{"formula": "interstitial N in a stack of monoclinic HfO2(010) between TiN(001) electrodes", "case": "2.1 Å from the electrode's outer plane at interface 1, 9.4×10¹³ per cm²", "xc": "PBEsol", "remark": "one site in one model; the defect moves or rebonds away from this site; includes a wider rearrangement of the stack; not checked against measurements", "defect formation energy, EF set by the metal electrode, μ from the total energy of the N₂ molecule [eV]": -3.01}